Relaxed structures from a DFT study of the aqueous cleavage of the Si-O bond of SiH(CH3)2-OSiH3 (a cluster model of a silylated oxide or low-k film) by OH⁻; 3 further explicit waters

They can include metastable forms and fragments. Learned potentials proposed many of the starting structures.

The reactants' complex (2 C, 17 H, 5 O and 2 Si atoms, charge -1, singlet), relaxed in B3LYP-D4 in a continuum of water:
26
pbc="F F F"
C -0.113 2.364 0.788
Si 1.281 1.157 0.581
C 1.66 0.8 -1.203
O 0.852 -0.265 1.352
Si 1.553 -1.683 1.818
O -2.079 1.063 -2.362
O -0.174 -2.509 -1.366
O -2.06 -0.503 1.643
O -2.311 -1.085 -0.903
H 0.164 3.333 0.34
H -0.345 2.53 1.852
H -1.024 2.001 0.285
H 2.506 1.662 1.263
H 0.758 0.444 -1.727
H 2.011 1.715 -1.709
H 2.445 0.032 -1.3
H 2.376 -1.457 3.032
H 2.423 -2.214 0.741
H 0.475 -2.649 2.125
H -2.176 0.224 -1.791
H -1.011 -1.956 -1.194
H 0.527 -1.858 -1.509
H -2.206 -0.74 0.669
H -1.099 -0.359 1.693
H -3.113 -1.577 -1.133
H -1.321 1.531 -1.985

The products' complex (2 C, 17 H, 5 O and 2 Si atoms, charge -1, singlet), relaxed in B3LYP-D4 in a continuum of water:
26
pbc="F F F"
C 1.715 1.89 -0.052
Si 0.859 1.24 1.472
C -0.682 2.218 1.858
O 0.248 -1.299 -1.082
Si 1.504 -1.502 -2.072
O 0.492 -0.37 1.296
O -2.087 -1.362 1.74
O -1.634 0.529 -1.576
O -1.687 -2.994 -0.536
H 2.02 2.94 0.097
H 1.042 1.852 -0.924
H 2.617 1.301 -0.287
H 1.783 1.332 2.642
H -1.391 2.18 1.015
H -0.432 3.276 2.048
H -1.19 1.822 2.753
H 1.564 -0.466 -3.15
H 2.815 -1.434 -1.354
H 1.473 -2.826 -2.769
H 0.437 -0.738 0.343
H -2.079 -1.975 0.972
H -1.197 -0.949 1.695
H -0.918 -0.146 -1.404
H -1.977 0.744 -0.696
H -0.934 -2.385 -0.808
H -2.362 -2.881 -1.221

An intermediate (2 C, 17 H, 5 O and 2 Si atoms, charge -1, singlet), relaxed in B3LYP-D4 in a continuum of water:
26
pbc="F F F"
C -1.077 -1.808 -1.586
Si -0.141 -0.388 -0.76
C -1.204 1.014 -0.069
O -0.152 -1.281 0.953
Si -1.22 -2.186 1.768
O 0.255 0.5 -2.332
O 1.741 2.587 -1.679
O 1.601 0.138 2.371
O 2.266 2.544 1.074
H -1.952 -2.124 -0.993
H -0.422 -2.69 -1.689
H -1.435 -1.539 -2.593
H 1.337 -0.437 -0.579
H -1.951 0.652 0.653
H -0.562 1.74 0.459
H -1.727 1.563 -0.869
H -2.627 -1.707 1.626
H -0.896 -2.17 3.224
H -1.213 -3.615 1.335
H -0.529 0.784 -2.826
H 1.181 1.8 -1.965
H 2.574 2.491 -2.164
H 1.159 0.37 3.201
H 0.931 -0.407 1.866
H 2.002 1.679 1.46
H 2.06 2.488 0.114
